At the DFT-r2SCAN level, ScTaRu2 [Fm-3m] shows a shear modulus μ of 111 GPa and a modulus of elasticity of 286 GPa.